HSE06 on r2SCAN+rVV10 geometries run on polar orthorhombic HfO2 (space group 29) with cation-site Er at 6.25% and compensating O vacancies on 1.56% of the O sublattice, (001) film at 0% biaxial strain, one quasi-random Hf30Er2O63 cell, lowest unconstrained path found for polarization reversal in 32 formula units (remark: not checked against measurements; the path passes a structure below both polar states) finished: ferroelectric switching energy barrier = 34.9 meV per formula unit
r2SCAN run on wurtzite GaN with Lu on 33.3% of the cation sites, (0001) film at +2% biaxial strain, one quasi-random Ga32Lu16N48 cell, uniform polarization reversal through the layered hexagonal structure (remark: the same calculation in r2SCAN+rVV10 missed its lab check; real films switch at far lower fields) finished: intrinsic coercive field from the maximum slope of the switching path, forward = 22.5 MV/cm, homogeneous-switching coercive field from the path's steepest slope, backward = 22.5 MV/cm
HSE06 on r2SCAN geometries run on a-Ga-Zn-O (cation ratio Ga:Zn = 1:1), O atom (bonded to 4 Zn; 2.58 Å from the defect) at interstitial H (charge +1; as a hydroxyl; nearest metals Zn at 2.2 Å, Ga at 2.3 Å, Zn at 2.4 Å, Zn at 2.6 Å and Ga at 2.6 Å) (remark: such values missed their lab check; a learned potential made the glass; the sign means little, as η is near 1) finished: ¹⁷O quadrupole coupling C_Q (eQV_zz/h) = -2.08 MHz
HSE06 run on O-site Cl dopant in amorphous InGaZnO (In/Ga/Zn = 1/1/4), at an O site originally bonded to Zn at 1.97 Å, Zn at 1.97 Å, In at 2.08 Å, In at 2.48 Å (remark: a learned potential made the glass; not checked against measurements; one site in one model; includes a lasting rearrangement of the glass) finished: Fermi level, counted upwards from the conduction band minimum, at which the ion takes two electrons and parts into a neutral O vacancy and a distant ion (charge +1) = 0.34 eV
HSE06 run on monoclinic ZrO2, Ca-for-Zr substitution, charge -1, spin 1/2, about C1 symmetry, nucleus: Zr with 7 O at 2.04 to 2.24 Å, 2.12 Å from the atom with the most spin (remark: this charge is never the stable one; the isotropic part is numerically unsure by about 3 MHz; the isotropic part lacks core polarization) finished: a_iso(⁹¹Zr) = 12.2 MHz
r2SCAN+rVV10 run on clean Si(001)-2×1 with +1.5% in-plane biaxial strain, neutral Ga atom on Si's site, 2.44 nm² cell (remark: a bare dimer is flat rather than buckled in some state; on this stretched face a flat dimer may be lower) finished: mean Ga-host bond distance (Ga in the 6th atomic layer) = 2.40 Å, average Ga–host bond length, ninth atomic layer = 2.39 Å
RPBE//r2SCAN+rVV10 run on fluorinated wurtzite ZnO(0001) (5.6 bridging F nm⁻²), etch step *ZnF + *O + HF(g) + H2O(g) → *ZnF-F + *O-H + H2O(g), where F is shared with Zn and Zn (HF splitting its H-F bond over ZnF and O, with H2O as the proton's relay), at a site with one O that starts bonded to Zn at 1.94, Zn at 2.01, Zn at 2.04 and Zn at 2.05 Å, 1.08 nm² cell (remark: not checked against measurements; a barrierless path may exist; a higher saddle may lie on the way; the barrier may be largely the molecule's release from another site; the polar slab has an unscreened field; the saddle covers only a later part of the step) finished: activation energy from the adsorbed state = 1.33 eV, TS energy relative to isolated reactants = 0.16 eV, max(E_later − E_earlier) over all pairs of states on the reaction pathway, desorption included = 1.33 eV
r2SCAN+rVV10 run on W monomer on Ru(0001) with a quarter of the first-layer atoms replaced by Zr (remark: the added element's arrangement is assumed) finished: adatom–Ru bond length (shortest) at the most stable site = 2.34 Å, z_ad − z_top(clean) at the lowest-energy site = 1.30 Å, Bader charge q in the most favorable site = 0.22 e, adatom spin moment magnitude (Hirshfeld) at the preferred adsorption site = 0.00 Bohr magnetons
r2SCAN ΔSCF on r2SCAN+rVV10 geometries run on (111)-oriented TiN with one NH on every N site of the next growth layer, Si atom (in SiH2; bonded to 2 H, and to 2 N of the surface) of reacted SiH2I2 (split into SiH2 (on N) and 2 × I (with no bond to the surface)), coverage 1.08 per nm² (remark: not checked against measurements; an idealized termination; other products may be lower) finished: Si 2p3/2 CLS (reference: Si bonded to 2 H and 2 I in SiH2I2 gas, adsorbate-free surface WF added) = -4.70 eV, initial-state ΔBE of Si 2p3/2 (reference: Si bonded to 2 H and 2 I in SiH2I2 vapor, work function of the adsorbate-free surface added) = -2.97 eV, final-state (screening) part of the Si 2p3/2 shift (relative to Si bonded to 2 H and 2 I in gaseous SiH2I2, after adding the adsorbate-free surface's work function) = -1.73 eV
HSE06 ΔSCF on r2SCAN geometries run on a-In-Ga-O (cation ratio In:Ga = 3:1), In atom (neighbours O at 2.08, 2.13, 2.14 and 2.16 Å; H at 1.85 Å; nearest metal In at 3.26 Å; 1.85 Å from the defect) at an O vacancy holding one H (charge +1; as H on metal; the missing O was bonded to 4 In; nearest metals In at 1.9 Å, In at 2.3 Å, In at 2.6 Å, In at 2.8 Å and In at 3.3 Å) (remark: not checked against measurements; a learned potential made the glass; without the cell's charged background, about 0.2 eV higher per unit of positive charge) finished: E_B(In 3d) − ⟨E_B(In 3d, defect-free film)⟩ = 0.35 eV
PBEsol on r2SCAN geometries run on initially bare Ge(100), with buckled dimers (p(2×2)), then modified (added HBr: 4.7 per nm²), recoil ejection of Br from the surface, kick along the outward normal to the Br atom, which has 1 Br-Ge bond to the surface and is outermost, 1.28 nm² cell at 0 K (remark: the same calculation in r2SCAN missed its lab check on differences between elements' cohesive energies) finished: energy to remove a neutral Br atom to infinity without relaxation = 3.51 eV
DD-PBE0 on HSE06 geometries run on AlN, Ga-O pair (Ga_Al–O_N), charge 0, spin 1/2, about Cs symmetry, nucleus: N with 3 Al at 1.87 to 1.89 Å and 1 Ga at 1.96 Å, 1.96 Å from the atom with the most spin, mean of 2 alike (remark: this charge is never the stable one) finished: isotropic part of the nitrogen-14 hyperfine tensor = 24.0 MHz, dipolar hyperfine coupling T of ¹⁴N (A∥ = A_iso + 2T) = 2.45 MHz, e²Qq/h (¹⁴N) = 1.08 MHz, N↑ − N↓ in the atom's Voronoi cell = 0.055 electrons
DD-PBE0 on HSE06 geometries run on GaN, Mn-Si pair (Mn_Ga–Si_Ga), charge 0, spin 5/2, about Cs symmetry, nucleus: Mn with 4 N at 2.07 to 2.13 Å, part of the defect and with the most spin (remark: not checked against measurements) finished: nuclear quadrupole coupling constant of ⁵⁵Mn = 18.9 MHz
DD-PBE0 on HSE06 geometries run on 4H-SiC (space group P63mc), C on Si's site next to Cl on C's site, 4H polytype, charge +2, spin 1/2, on the hexagonal site of Si and the quasi-cubic site of C, about Cs symmetry, nucleus: Si with 4 C at 1.88 to 1.94 Å, 3.06 Å from the atom with the most spin, mean of 2 alike (remark: the isotropic part lacks core polarization) finished: isotropic hyperfine constant a(²⁹Si) = -31.2 MHz, ²⁹Si anisotropic hyperfine parameter b (with A∥ = a + 2b) = -1.82 MHz
RPBE on rescaled r2SCAN geometries run on CoTi (space group Pm-3m), C trapped at a vacancy of Ti, C next to 2 Co and 4 Ti, one Co atom moved from its own site to a site of Ti (remark: not checked against measurements; run without spin, though r2SCAN and PBEsol would make the crystal ferromagnetic; the whole cell distorts, so it may depend much on the cell's size; the whole cell distorts around the lone vacancy, so it may depend much on the cell's size; a site further from the vacancy may bind it more; the lone vacancy reconstructs, with one Co atom moved from its own site to a site of Ti) finished: interstitial C–vacancy binding energy without zero-point correction (positive = attractive) = 0.07 eV, vacancy trap binding energy for the carbon interstitial (attraction positive, r2SCAN ZPVE included) = 0.07 eV
ωB97X-D3(BJ) run on transition state for gas-phase addition of BCl3 to WOF4 to form W(BCl2O)ClF4, singlet path finished: magnitude of the imaginary vibrational frequency = 137 cm⁻¹, sum of Hirshfeld atomic charges Σq over the fragment from reactant 1 = -0.12 e